First-principles data

Ca2MnN3 (P-1), at 600 K
functional: r2SCAN meta-GGA
intragrain lattice thermal conductivity along a for a grain size of 100 nm: 1.4 W m⁻¹ K⁻¹
b-axis lattice thermal conductivity of a single 100 nm grain: 2.3 W m⁻¹ K⁻¹
intragrain lattice thermal conductivity along c for a grain size of 100 nm: 2.4 W m⁻¹ K⁻¹